1. RuO4 at the β-Si3N4(0001) surface with F and NH densities of 6.0 and 6.0 per nm², coverage 0.67 per nm², intact: r2SCAN+rVV10 (remark: the gap nearly closes, so it's sensitive to the cell and method) N-H(surf)···O hydrogen bond length (shortest, H···O) 2.26 Å, largest change in Ru-O bond length on adsorption 0.010 Å
2. N2H4 adsorbed on α-quartz SiO2(0001) with 9.7 × 10¹⁴ geminal silanols per cm², coverage 0.70 per nm², intact: r2SCAN+rVV10 O-H(surf)···N hydrogen bond length (shortest, H···N) 1.60 Å, largest change in N-H bond length on adsorption 0.006 Å, largest Δr(N–N) upon adsorption 0.001 Å
3. MeOH adsorbed on Si(100)-(2×1), with one NH2 and one H on each dimer, and every NH2 on the same side of the row, coverage 0.85 per nm², intact: r2SCAN+rVV10 closest H···N hydrogen-bonding contact, adsorbate O-H as donor 1.82 Å, largest change in O-H bond length on adsorption 0.027 Å, largest change in C-O bond length on adsorption -0.006 Å, largest change in C-H bond length on adsorption 0.002 Å
4. amorphous Al2O3 bearing 7.2 OH per nm², with adsorbed H2S, coverage 0.90 per nm², intact: r2SCAN+rVV10 (remark: one small patch, and a learned potential made the glass; the surface is metastable, as it has a lower form) closest H···O hydrogen-bonding contact, adsorbate S-H as donor 1.97 Å, largest change in S-H bond length on adsorption 0.022 Å
5. acetic acid adsorbed on hydroxylated anatase TiO2(001), with 4.7 terminal OH per nm², coverage 0.78 per nm², intact: r2SCAN+rVV10 (remark: the real surface's reconstruction is left out) shortest O-H···O hydrogen bond length, from the adsorbate's H to the acceptor 1.60 Å, largest change in O-H bond length on adsorption 0.044 Å, largest change in C-O bond length on adsorption -0.021 Å, largest Δr(C–C) upon adsorption -0.004 Å